Simulation summary

Compound, Symmetry, Case, Method, Remark, Result
Pb2HgS2Cl2, "C2/m, #12", +1% (001) biaxial strain, DFT-PBEsol, doubtful: it relaxed to a cell whose proportions differ from the given one's by over 8%, hole conductivity effective mass (directional harmonic mean) 2.685 m₀; strain energy E_s 0.977 meV per atom; mean in-plane stress σ_∥ (positive = tensile) 0.602 GPa
Cs4K2SbP, "P-6m2, #187", -, TASK, -, computed lowest direct bandgap 2.152 eV
Pd3Si4, "C2/m, #12", +3% (100) biaxial strain, DFT (r2SCAN), -, mean in-plane stress σ_∥ (positive = tensile) 6.483 GPa
Ti3SnSe3Te5, "P3m1, #156", fixed Ti3VSe3Te5 cell, r2SCAN+rVV10, -, mean nearest-neighbor separation 2.711 Å; mean bond length between the Sn site and its 6 nearest neighbours 2.878 Å
Mg2GaAl3O8, "R3m, #160", -, DFT (r2SCAN), -, average volume per atom 9.6 A^3/atom
C4H5NO4Se, "P-1, #2", -, rVV10, -, computed band gap 2.48 eV
Rb2LaYO4, "P2/m, #10", fixed K2LaYO4 cell, DFT (r2SCAN), -, hole conductivity effective mass (directional harmonic mean) 1.049 m₀; optical transition energy (median) 9.851 eV
GeSe2, "P41212, #92", "[100], [001] shear strain component = +1.5%", SCAN, -, optical transition energy (median) 4.680 eV